* reduced-density amorphous InGaZnO₄ (ρ = 4.75 g cm⁻³), O atom (neighbours Ga at 1.79 Å (which has 4 O), In at 2.09 Å (5 O), In at 2.21 Å (4 O); 2.82 Å from the defect) at an O vacancy (charge 0; the missing O was bonded to 1 In, 1 Ga and 1 Zn; nearest metals In at 1.5 Å, Zn at 1.7 Å, Ga at 2.7 Å, Zn at 2.9 Å and Zn at 3.5 Å): HSE06 ΔSCF on r2SCAN geometries (remark: not checked against measurements; a learned potential made the glass; includes a lasting rearrangement of the glass) O 1s binding energy relative to the average for oxygen in the defect-free film -0.81 eV